amorphous In-Ga-Zn-O (In:Ga:Zn = 5:1:3), In atom (bonded to 6 O; 3.95 Å from the defect) at an O vacancy holding two H (charge 0; as two H on metals; the missing O was bonded to 2 In and 1 Zn; nearest metals In at 2.1 Å, In at 2.1 Å, Zn at 2.2 Å, In at 3.2 Å and Zn at 3.2 Å)
functional: r²SCAN
remark: such values missed their lab check, which had only other elements; a learned potential made the glass
¹¹⁵In NMR quadrupolar coupling parameter C_Q: 149 MHz
EFG tensor asymmetry: 0.66

interstitial H near the interfaces of HfO2 over SiO2 on Si(001), amorphous SiO2 side, 0.2 Å from Si/SiO2 interface 1 at the upper Si(001) face, +1 charge state bonded to 2 Si, -1 state to 1 Si
functional: r²SCAN
remark: one site in one model; its depth differs with its charge; the same calculation in HSE06 missed its lab check
+1/-1 trap level above the silicon valence band edge: 0.46 eV

Si vacancy near the interface of SiO2 on 4H-SiC(11-20), in 4H-SiC, 5.3 Å from interface 2, site coordinated by 4 C
functional: HSE06
remark: one site in one model; this method missed its lab check
vertical transition level for charge -1 to -2 above the VBM of 4H-SiC: 2.77 eV
E_rel (q: -1 → -2, after the vertical transition): 0.38 eV
vertical transition level for charge -2 to -1 above the VBM of 4H-SiC: 2.03 eV
E_rel (q: -2 → -1, after the vertical transition): 0.35 eV
ΔQ (-1/-2): 1.0 amu^½ Å

SiBr4 adsorbed on the clean α-Al2O3(0001) surface, 0.73 intact molecules per nm²
functional: rev-vdW-DF2//r²SCAN+rVV10
remark: not checked against measurements; at best metastable, as a reacted form is lower in r2SCAN+rVV10
adsorbate binding energy Eb (more negative = stronger binding): -0.69 eV

rutile SnO2 (space group P42/mnm), interstitial Au
functional: G0W0@r²SCAN + r²SCAN relaxation energies
remark: a lower state may be missing; spin-orbit coupling matters here, and is left out; less sure for a partly filled d or f shell; a charge may not be stable; an unsure finite-size correction; the carriers may be the host's own; the host's gap may be too narrow; not converged with the cell's size; not checked against measurements
(+3/+4) transition level above the valence band: -0.28 eV

monoclinic HfO2 (space group P21/c), interstitial F, charge -1, atom: O with 3 Hf at 2.06 to 2.11 Å, 1 F at 2.25 Å and 2 O at 2.47 to 2.64 Å, 2.2 Å from the defect
functional: r²SCAN
O Bader charge q (ground state): -1.27 e
change in O Bader charge relative to the perfect crystal: 0.02 e

trigonal Ag5Pb2O6 (space group P-31m), r2SCAN-relaxed structure
functional: HSE06
ρλ along the a axis at constant λ: 41.7 ×10⁻¹⁶ Ω m²
ρλ along the c axis at constant λ: 83.0 ×10⁻¹⁶ Ω m²
resistivity-mean free path product ρλ in the constant-λ approximation (from the orientationally averaged conductivity): 50.0 ×10⁻¹⁶ Ω m²

amorphous In-Ga-Zn-O (In:Ga:Zn = 1:1:2), Zn atom (bonded to 4 O; 3.58 Å from the defect) at an O vacancy holding one H (charge +1; as H on metal; the missing O was bonded to 1 In, 1 Ga and 2 Zn; nearest metals Zn at 1.6 Å, In at 2.0 Å, Ga at 2.5 Å, Zn at 3.1 Å and Zn at 3.3 Å)
functional: r²SCAN
remark: such values missed their lab check; a learned potential made the glass; includes a lasting rearrangement of the glass
⁶⁷Zn quadrupole coupling C_Q (eQV_zz/h): 16.9 MHz
EFG tensor asymmetry: 0.62

CHC(O)O* → CO2* + CH* on Cu(111)
functional: rev-vdW-DF2
remark: not checked against measurements
ΔE_rxn (species adsorbed separately): 0.04 eV

Rb + Bi system (two neutral atoms in free space), spin-polarized (unrestricted), lowest state found
functional: scalar-relativistic LDA
remark: unlike r2SCAN's
net unpaired electron count at an internuclear distance of 2.4 Å: 0.00

the reaction CHC(O)CCHCHC* → CCHCHCCO* + CH* on Rh(211)
functional: optB88-vdW//rev-vdW-DF2
remark: the same calculation in rev-vdW-DF2 missed its lab check
intrinsic activation energy of the surface step, from the adsorbed reactant: 0.94 eV

reaction Zn(C2H5)* + H* → Zn* + C2H6* on Ru(0001) precovered with 11.8 O per nm², in-plane cell area 1.02 nm²
functional: r²SCAN+rVV10//rev-vdW-DF2
remark: this method puts whole depositions too far uphill
ΔE_rxn (species adsorbed separately): 0.40 eV

the Σ3 (112)[1-10] symmetric tilt grain boundary (coherent twin) in bcc W
functional: r²SCAN
nearest-neighbour W–W spacing (minimum): 2.72 angstrom

diamond cubic Si, substitutional O impurity (O_Si), charge -1, C2v symmetry, local vibrational mode: the 2nd highest of 2, mostly of atoms other than the defect's O
functional: r²SCAN
harmonic vibrational wavenumber: 556 cm^-1
harmonic frequency calculated in the 64-atom host supercell with one k-point: 550 cm^-1
harmonic vibrational frequency with ¹⁸O substituted for ¹⁶O at the defect O atom: 554 cm^-1

the gas-phase reaction [Ga(OiPr)]2 → 2 Ga(OiPr)
functional: a collision-limit estimate on CCSD(T)//PBE0-D3(BJ)
remark: not checked against measurements
log10(k∞,max/s⁻¹) at 200 °C: 6.1
log10(k∞,max/s⁻¹) at 300 °C: 8.5
log10(k∞,max/s⁻¹) at 400 °C: 10.2

reaction Ti(CH3CH(CH3)OH)(CH3CH(CH3)O)2N* → Ti(CH3CH(CH3)O)2N* + CH3CH(CH3)OH* on N/Ti-terminated TiN(100)
functional: RPBE//rev-vdW-DF2
remark: this method puts whole depositions too far uphill
ΔE_rxn (species adsorbed separately): -0.03 eV

gaseous RhCl(NH2), name: amidochlororhodium
functional: ωB97M-V//ωB97X-D3(BJ)
remark: a ground state's spin is unsure
E(cation//cation) − E(cation//neutral): -0.22 eV
energy of the relaxed anion relative to the anion at the neutral geometry: -0.53 eV

gaseous SbCl2(NHMe), name: dichloro(methylamido)antimony
functional: r²SCAN-D4//ωB97X-D3(BJ)
remark: not checked against measurements
IE_v: 9.14 eV
AEA: 1.62 eV
E(neutral) − E(anion) at the anion's equilibrium geometry: 2.69 eV

2H-WS2 (space group P63/mmc), Pb on W's site
functional: DD-RSH-CAM
remark: spin-orbit coupling matters here, and is left out
(-2/-1) double acceptor level above the valence band: 1.07 eV
(-2/-1) double acceptor level below the conduction band: 0.55 eV

dissociative electron ionisation of an isolated AsO2Br molecule into AsOBr⁺, atomic oxygen and 2 outgoing electrons
functional: ωB97M-V//ωB97X-D3(BJ)
remark: not checked against measurements; unsure, as CCSD(T) disagrees
thermodynamic threshold energy at 0 K: 13.13 eV

gas-phase silylation InCp + SiH4 → In(SiH3) + CpH
functional: ωB97M-V//ωB97X-D3(BJ)
remark: not checked against measurements
enthalpy of activation at 298 K (singlet pathway, from separated reactants): 211.5 kJ/mol

orthorhombic Pt7Zn12 (space group Pbam)
functional: optB88-vdW//rev-vdW-DF2
remark: not checked against measurements
Gibbs free energy of formation at 200 °C (harmonic approximation): -0.471 eV/atom
Gibbs free energy of formation at 300 °C (harmonic approximation): -0.469 eV/atom
Gibbs free energy of formation at 400 °C (harmonic approximation): -0.466 eV/atom

a-InZnO (In:Zn = 1:1), O atom (bonded to 2 In and 2 Zn; 3.85 Å from the defect) at an O vacancy (charge +2; the missing O was bonded to 3 In and 2 Zn; nearest metals In at 2.0 Å, In at 2.4 Å, Zn at 2.5 Å, Zn at 2.7 Å and In at 2.7 Å)
functional: r²SCAN
remark: such values missed their lab check; a learned potential made the glass
C_Q(¹⁷O): 3.14 MHz
EFG tensor asymmetry: 0.28

bixbyite-structure Y2O3(111) fluorinated to 3.1 F per nm², reaction Y(CH3)* + F* + Al(CH3)3(g) → Y(CH3)2* + AlF(CH3)2(g) at a top Y atom (originally bonded to 3 O and 3 F), surface area of 1.94 nm² per cell
functional: HSE06-D3(BJ)//r²SCAN+rVV10
remark: not checked against measurements; a state may be metastable
ligand uptake energy (negative = exothermic): 0.87 eV

SiH3SiH2 adsorbed on Ni/Si-terminated NiSi(111)
functional: RPBE//rev-vdW-DF2
remark: the same calculation in rev-vdW-DF2 missed its lab check
E_f (vs. SiH4(g), H2(g)): -0.38 eV

amorphous In-Ga oxide (In:Ga = 1:1), In atom (neighbours O at 2.07, 2.10, 2.15, 2.21 and 2.21 Å; nearest metal Ga at 3.15 Å; 2.45 Å from the defect) at an O vacancy (charge +1; the missing O was bonded to 3 In and 1 Ga; nearest metals Ga at 2.1 Å, In at 2.1 Å, In at 2.3 Å, In at 2.5 Å and Ga at 3.3 Å)
functional: LAK on r²SCAN geometries
remark: not checked against measurements; a learned potential made the glass; the isotropic part lacks core polarization; this form is never the stable one in HSE06
¹¹⁵In Fermi contact hyperfine coupling: 145 MHz
weakest principal hyperfine coupling to the indium-115 nucleus: 139 MHz
principal ¹¹⁵In hyperfine coupling constant of intermediate magnitude: 142 MHz
¹¹⁵In hyperfine coupling tensor principal component (largest in magnitude): 156 MHz

decomposition of adsorbed CH3CCH to adsorbed CH2CCH and adsorbed H on the silicon-terminated (10-11) face of hexagonal MoSi2
functional: RPBE//rev-vdW-DF2
intrinsic activation energy of the surface step, from the adsorbed reactant: 0.86 eV
transition-state energy referenced to the vapour-phase reactant: -0.85 eV

a-InGaZnO4, O atom (bonded to 2 Ga and 1 Zn; 2.94 Å from the defect) at an O vacancy (charge 0; the missing O was bonded to 2 In and 1 Ga; nearest metals In at 1.9 Å, In at 1.9 Å, Ga at 3.0 Å, In at 3.1 Å and Ga at 3.5 Å)
functional: LAK on r²SCAN geometries
remark: such values missed their lab check; a learned potential made the glass; the sign means little, as η is near 1
C_Q(¹⁷O): 2.82 MHz

Rh on W's site in free-standing monolayer 2H-WSe2
functional: HSE06
remark: such sites, shapes and spins missed their lab check
overall spin moment when the charge is -2: 1 Bohr magnetons
Rh–Se bond length to the nearest neighbor (q = -2): 2.41 angstrom
Bader charge of Rh for the defect in charge state -2: 0.09 e

TiO2 in its rutile form, I-4 structure, constrained to the MoO2 lattice in the (001) film plane
functional: HSE06 on r²SCAN+rVV10 geometries
remark: not checked against measurements
computed bandgap: 3.84 eV

cubic NiAl (space group Pm-3m), Cl at an interstitial site (Cl_i), lowest-energy site, Cl coordinated by 2 Ni and 2 Al
functional: r²SCAN
Cl LVM energy (lowest of 3 modes, fixed host): 39 meV
second-lowest of the three local vibrational mode energies of Cl (host atoms fixed): 43 meV
vibrational quantum hν of Cl in a rigid host (stiffest of three modes): 50 meV

dissociative electron capture by gaseous YI2(OH) to give YI(OH) + I⁻
functional: r²SCAN-D4//ωB97X-D3(BJ)
remark: not checked against measurements
thermodynamic threshold energy at 0 K: 0.92 eV